Simulation summary

Q: What does HSE give for As on Ga's site near the interface of Al2O3 on As-terminated In0.5Ga0.5As(001) (8.4 Å into the In0.5Ga0.5As from interface 2, the lower As-terminated (001) face of In0.5Ga0.5As against Al2O3, at a site bonded to 4 As) (remark: one site in one model; this method missed its lab check)?
A: The +2/+1 trap level above the In0.5Ga0.5As valence band edge is 0.19 eV, the depth of the (+2/+1) level below the In0.5Ga0.5As conduction band minimum is 0.33 eV, the +2/+1 CTL referenced to the VBM of amorphous Al2O3 is 3.77 eV, the CTL (+2/+1) depth below the a-Al2O3 CBM is 1.66 eV, the +1/0 trap level above the In0.5Ga0.5As valence band edge is 0.45 eV and the depth of the (+1/0) level below the In0.5Ga0.5As conduction band minimum is 0.07 eV.